Calculations on Tl on the Hg site (Tl_Hg) (site 2 of 2) in Hg2SnSiAs4 [#82] (1 in 8) with vdW-DF3-opt1 (remark: doubtful: it includes the strain energy of another functional's geometry) yield a substitution energy of 0.3 eV.
Calculations on Bi on the S site (Bi_S) in KLiS [#194] (1 in 8) with GGA-PBEsol (remark: doubtful: the moment doesn't fit the electron count, so bands are partly filled on this k-mesh) yield a net spin magnetization integrated over the cell of 0.778 μB and a maximum local spin moment of 0.242 μB.
Calculations on Sr on the Ti site (Sr_Ti) in TiS2 [#141] (1 in 8) with r²SCANh (remark: doubtful) yield a net spin magnetization integrated over the cell of 0.000 μB.
Calculations on Nb on the Ti site (Nb_Ti) in TiCo2Al2 [#139] (1 in 5) with PBEsol+SOC (remark: doubtful: the average over energy may be far from the value at the Fermi level itself, and can even change the other way) yield a density of states N(E) averaged over approximately EF ± 0.4 eV of 0.923 states/eV per atom.
Calculations on a neutral N vacancy defect (Vac_N) (site 4 of 6) in Zr2Ti3NbN6 [#25] (48-atom cell) with r²SCAN yield a mean radial shift ⟨Δr⟩ of the defect's first neighbours (negative if inward) of 0.066 angstrom and a largest atomic shift in the host crystal of 0.130 angstrom.
Calculations on H on the O site (H_O) (site 2 of 4) in YTiSi2O7 [#5] (4.76% H) with HSEsol yield a theoretical largest Eg near the Fermi energy of 2.759 eV, a theoretical highest occupied to lowest unoccupied eigenvalue gap of 1.493 eV, a net spin magnetization integrated over the cell of 4 μB and a maximum local spin moment of 1.293 μB.
With SevenNet-l3i5 (machine-learned potential), we obtain for MgHgZn2SeS3 [#8] an incompressibility of 56 GPa.
With r²SCAN, we obtain for Al on the Co site (Al_Co) in full-Heusler MnCo2Si (1 in 16) a density of states N(E) averaged over approximately EF ± 0.4 eV of 0.287 states/eV per atom, a spin polarisation near the Fermi level of 75.68 %, a net spin magnetization integrated over the cell of 40 μB and a maximum local spin moment of 3.221 μB.
Calculations on NbW2Mo4 [I4mm] with N12 yield a density of states N(E) averaged over approximately EF ± 0.2 eV of 0.433 states/eV per atom.
Calculations on a 2D sheet of In4AlGa3S6Se2 with DFT-LDA yield a mh* (harmonic average over directions) of 3.460 mₑ.
Calculations on the (001) surface of Na3ScF6 [P21/c] (4.1 Å film) with HSE yield a VBM depth below vacuum of 8.7 eV.
With r²SCAN, we obtain for Se substituting for Te (next to 3 Pb and 3 Sn) in Pb3SnTe4 [R-3m] (1 in 16) a mean dopant-site bond length (CN = 6) of 3.152 angstrom.